Simulation summary

Compound, Space group, Case, Functional, Remark, Result
orthorhombic LaAgZn2Al, Imm2, -, DFT (PBEsol), -, average DOS within approximately ±0.2 eV of the Fermi level 0.686 states/eV per atom; modulus of rigidity (Hill average) 26.82 GPa; Young's modulus (Voigt–Reuss–Hill average) 72.44 GPa; Drude plasma energy ħω_p averaged over directions 4.625 eV; directionally averaged resistivity–mean free path product 12.39 10⁻¹⁶ Ω m²; ν (Hill average) 0.350
Ca2Os2Ge2C, C2/m, +2.4% shear strain between [010] and [001], DFT (r2SCAN), without LO-TO splitting, top zone-centre optical mode 936 cm⁻¹
trigonal SnPAsO6, P312, -, HISS, -, K0 156 GPa
tetragonal CaCuPtSi2, I-4m2, -, MACE-MPA-0 (machine-learned potential), without LO-TO splitting, top zone-centre optical mode 369 cm⁻¹
triclinic La4Lu3ScO12, P-1, -, DD-RSH-CAM, -, computed E_gap 7.69 eV
tetragonal HfIn2Tl, I-4m2, -, hybrid DFT (HSE06), -, average DOS within approximately ±0.2 eV of the Fermi level 0.285 states/eV per atom; Fermi-surface average of vF 8.524 10⁵ m/s; modulus of rigidity (Hill average) 41.96 GPa; Young's modulus (Voigt–Reuss–Hill average) 106.9 GPa; second-order elastic constant C11 122.0 GPa; second-order elastic constant C12 74.84 GPa
orthorhombic KY2F7, Cmmm, -, SevenNet-0+D3(BJ) (machine-learned potential), -, lowest zone-centre optic mode frequency (negative when imaginary) 37.12 cm⁻¹
monoclinic Na2YScSeS3, Pm, -, PBEsol+SOC, -, computed lowest direct band-gap energy E_dir 1.612 eV
tetragonal ordered In0.6Ga0.4N, I-4m2, -, DFT (r2SCAN), -, electron effective mass m* 0.06 mₑ
Be3ZnS2Se2, R3m, -, hybrid DFT (HSE06), doubtful: it includes the strain energy of another functional's geometry, E_f -0.96 eV per atom
orthorhombic CoNiAgAl, Pmm2, -, PET-OMat-S (machine-learned potential), -, K0 131 GPa
monoclinic CaBiTe3, C2/m, -, PET-OMAD-S (machine-learned potential), doubtful: it relaxed to a cell whose proportions differ from the given one's by over 8%, lowest zone-centre optic mode frequency (negative when imaginary) 31.35 cm⁻¹
TiVSn2O8, Immm, -, HSE03, -, highest spin moment of any atom 1.000 Bohr magnetons
monoclinic Cu3Zr2TiN6, C2/m, -, DFT (r2SCAN), -, density 6.337 g/cm³; average nearest-neighbor distance ⟨dNN⟩ 1.977 Å; length of lattice vector a 5.446 Å; lattice parameter b 9.847 Å; lattice constant c 5.017 Å; angle between the a and c axes of the conventional cell 100.3 °
trigonal ordered GaTe0.125Se0.875, P3m1, +1.5% uniaxial strain along [11-20], rVV10, -, volume per atom 26.6 Å³/atom
monoclinic HgZnSeS, Cc, -2.4% uniaxial strain along [010], DFT (PBEsol), -, E_strain 2.725 meV per atom; uniaxial tensile stress (negative in compression) -1.524 GPa
trigonal MgCd3SeTe3, P3m1, -1.5% uniaxial strain along [11-20], PET-MAD-S 1.6 (machine-learned potential), without LO-TO splitting, top zone-centre optical mode 272 cm⁻¹
orthorhombic Au2B, Pnnm, -, BLYP, -, average DOS within approximately ±0.4 eV of the Fermi level 0.323 states/eV per atom
orthorhombic silver tetrafluoroborate, Cmcm, -, r2SCAN+D3(BJ)-ATM, doubtful, harmonic average of the effective mass of holes over crystal directions 5.039 mₑ
triclinic VNICl3, P-1, -, rVV10, -, length of lattice vector a 5.983 Å; lattice parameter b 7.689 Å; lattice constant c 8.130 Å; density 3.196 g/cm³; average nearest-neighbor distance ⟨dNN⟩ 2.045 Å
InGa2Al2Sb5, I-4m2, -, PET-OMat-S (machine-learned potential), -, E_f -0.13 eV per atom
wurtzite SiGe, P63mc, -, GFN1-xTB (tight binding), -, highest Γ-point phonon frequency of the simulation cell 333.0 cm⁻¹
trigonal VHf2S3Se3, P3m1, -, LDA (VWN), -, average DOS within approximately ±0.2 eV of the Fermi level 0.251 states/eV per atom; electron spin polarization in an energy window around EF 70.42 %; highest spin moment of any atom 1.139 Bohr magnetons
tetragonal BaAlGaTe4, P-42m, -, DFT (r2SCAN), -, volume per atom 35.9 Å³/atom